DFT results

Au7Pt intermetallic in I4/mmm | DFT-HSE06 (remark: without LO-TO splitting) | highest-frequency Γ mode without LO–TO splitting: 150 cm⁻¹